Calculated properties

[B3LYP-D4/C-PCM] second intermediate in the aqueous cleavage of the Si-N bond of Si(OPO(OH)2)(OH)2-NHSiH3 (a cluster model of nitride in phosphoric acid) by HF with H3PO4, 3 further explicit waters, etchant at 1 mol/L, its parts already together, associative path; at this point: adduct: d(Si–N) for the bond to the leaving group = 1.976 Å, Si–F distance to the incoming group = 1.688 Å, new bond–leaving group bond angle = 89 deg
[B3LYP-D4/C-PCM] INT2, acid hydrolysis of the Si–N bond of silicon nitride cluster Si(NH2)2(OH)–NHSiH3 with H3O⁺ in water, 2 further explicit waters, etchant at 1 mol/L, associative path; at this point: adduct: d(Si–N) for the bond to the leaving group = 1.749 Å